DFT results

* LiMnS2 (R-3m): MACE-MPA-0 (machine-learned potential) (remark: not the ground state) arithmetic mean of the Voigt and Reuss shear moduli 28.16 GPa, VRH Young's modulus 68.34 GPa, elastic modulus C11 85.90 GPa, elastic modulus C12 25.26 GPa, elastic modulus C13 18.32 GPa, elastic modulus C33 66.16 GPa
* WSiC2 (R3m), (11-20) surface, 6.2-Å-thick slab: PBE E_vac − E_CBM 4.59 eV